compound	space group	case	method	result
RbMgCl3	Pm-3m	+1% biaxial strain in the (110) plane, other dimensions held	r2SCAN+D4	min. optical phonon freq. at Γ (imag. as negative) 69.83 cm^-1; one-third of the trace of the high-frequency dielectric tensor 2.698; isotropically averaged refractive index n(λ → ∞) 1.643
CsIrS2	R3m	-	PET-OMAD-S (machine-learned potential)	min. optical phonon freq. at Γ (imag. as negative) 66.68 cm^-1; lattice thermal conductivity at room temperature, averaged over x, y and z 8.812 W/(m K); κ_lat ⊥ c at room temperature 12.03 W/(m K); lattice thermal conductivity in the c direction at room temperature 2.369 W/(m K); orientation-averaged phonon thermal conductivity at room temperature for isotopically pure material 8.932 W/(m K)
ZrTa2C2	Immm	-	PET-OMAD-S (machine-learned potential)	min. optical phonon freq. at Γ (imag. as negative) 164.9 cm^-1
Rb2CdO2	Ibam	-	LDA	min. optical phonon freq. at Γ (imag. as negative) -39.57 cm^-1